First-principles data

Cu5InTe in P4/mmm, tetragonal / WC / density of states within about 0.2 eV of the Fermi level 0.298 states/eV per atom
CoCu2In2 in P3m1, trigonal / HSE (remark: doubtful) / net moment 0.37 μB/atom
ordered CdSe0.5Te0.5 in R3m, rhombohedral / HISS / volume 31.5 Å³/atom
BeCdZn2S4 in R3m, rhombohedral / r²SCAN / hole mass (harmonic mean over directions) 0.575 m_e
FePt2Ni in P4/mmm, tetragonal, -2.25% [001] uniaxial strain / HSEsol (remark: without LO-TO splitting) / top optical phonon 251 cm-1
V3W5 in Im-3m, cubic / r²SCAN / volume 14.8 Å³/atom
ordered In0.8Al0.2Sb in Imm2, orthorhombic / HSE03 / volume 34.0 Å³/atom
La2FeZnO6 in R-3, rhombohedral, at p = 15 GPa / r²SCAN (remark: doubtful) / volume 11.1 Å³/atom